Q: What does r2SCAN+rVV10 give for a C atom (in C7H13HfN2; bonded to H, 2 C and Hf; one of 5 alike) of the adsorbed product of the step N-Hf(C5H5)(NMe2)2* + NH3 → N-Hf(C5H5)(NH2)(NMe2)* + HNMe2 (earlier: HfCp(NMe2)3 binds at N-H and loses NMe2 as HNMe2) on NH2/NH-terminated β-Si3N4(0001) with 6.0 NH2 nm⁻² and 6.0 NH nm⁻² (coverage 0.67 per nm²) (remark: the product may have lower forms)?
A: The interatomic distance between bonded C and H atoms is 1.08 Å, the length of the shortest carbon–carbon bond is 1.41 Å, the longest C–C bond length is 1.42 Å, the interatomic distance between bonded C and Hf atoms is 2.53 Å and the vertical offset Δz from the highest non-H atom of the pre-adsorption surface is 4.1 Å.

Q: What does r2SCAN+rVV10 give for a C atom (in C13H17HfO; bonded to 3 H and C; C-C 1.50 Å) of the adsorbed product of the step O-H* + Hf(MeCp)2Me(OMe) → O-Hf(MeCp)2(OMe)* + CH4 on hydroxylated α-Al2O3(0001), with 15.3 bridging OH per nm² (coverage 0.73 per nm²) (remark: the product may have lower forms)?
A: The interatomic distance between bonded C and H atoms is 1.09 Å and the vertical offset Δz from the highest non-H atom of the pre-adsorption surface is 3.3 Å.